Simulation summary

formula	symmetry	case	theory	result
rhombohedral Au1 Co1 S2	No. 166	nickel replacing cobalt (Ni$_{Co}$), 1 in 7	PBEsol+DMFT	largest lasting magnetic moment of any d shell in the paramagnetic regime 0.352 μB; max. instantaneous d moment 1.273 μB
tetragonal Mg1 Ni2 P2	No. 139	platinum replacing nickel (Pt$_{Ni}$), 1 in 10	PBEsol+DMFT	largest lasting magnetic moment of any d shell in the paramagnetic regime 0.049 μB; max. instantaneous d moment 0.955 μB
tetragonal Mn2 P2 Zr1	No. 139	-	PBEsol+DMFT	largest lasting magnetic moment of any d shell in the paramagnetic regime 0.358 μB; max. instantaneous d moment 1.863 μB; ratio of the quasiparticle effective mass to the band mass 1.372
Ir1 Ni1 O4	-	slab model of the (001) surface, about 10 Å thick (on the ordered crystal's own axes)	PBEsol+DMFT	largest lasting magnetic moment of any d shell in the paramagnetic regime 0.788 μB; max. instantaneous d moment 1.437 μB; ratio of the quasiparticle effective mass to the band mass 2.247
γ′-trinickel aluminide	-	copper replacing nickel (Cu$_{Ni}$), 1 in 24	PBEsol+DMFT	largest lasting magnetic moment of any d shell in the paramagnetic regime 0.166 μB; max. instantaneous d moment 1.003 μB
orthorhombic Pd3 Te2	No. 63	(100)-oriented surface, 3.9 Å film	PBEsol+DMFT	largest lasting magnetic moment of any d shell in the paramagnetic regime 0.037 μB; max. instantaneous d moment 0.746 μB; ratio of the quasiparticle effective mass to the band mass 1.040
Nb4ZnSnC2	P-6m2	-	PBEsol+DMFT	largest lasting magnetic moment of any d shell in the paramagnetic regime 0.068 μB; max. instantaneous d moment 1.714 μB
tetragonal Cr1 Rh6 Sn1	No. 123	-	PBEsol+DMFT	largest lasting magnetic moment of any d shell in the paramagnetic regime 1.168 μB; max. instantaneous d moment 2.423 μB
trigonal S5 Se3 V2 W2	No. 156	antimony replacing tungsten (Sb$_{W}$) (site 2 of 2), 1 in 6	PBEsol+DMFT	largest lasting magnetic moment of any d shell in the paramagnetic regime 0.631 μB; max. instantaneous d moment 1.874 μB
tetragonal Fe1 In1 Mn2 N1	No. 123	neutral manganese vacancy (V$_{Mn}$), 30-atom cell	PBEsol+DMFT	largest lasting magnetic moment of any d shell in the paramagnetic regime 3.153 μB; max. instantaneous d moment 3.406 μB
trigonal Al1 F6 Fe1	No. 163	neutral iron-on-aluminum antisite defect (Fe$_{Al}$), 48-atom cell	PBEsol+DMFT	largest lasting magnetic moment of any d shell in the paramagnetic regime 4.811 μB; max. instantaneous d moment 4.829 μB
rhombohedral Co1 Rh4	No. 166	(10$\bar{1}$1)-oriented surface, 6.9 Å film	PBEsol+DMFT	largest lasting magnetic moment of any d shell in the paramagnetic regime 1.123 μB; max. instantaneous d moment 1.776 μB; ratio of the quasiparticle effective mass to the band mass 1.828